Compound & Space group & Functional & Remark & In3AsP2–Ga3AsP2 mixing energy (P4mm endmembers as reference) [meV/atom] \\
\hline
Ga2InAsP2 & P4mm & DFT-r2SCAN & doubtful: it includes the strain energy of another functional's geometry & 23.60 \\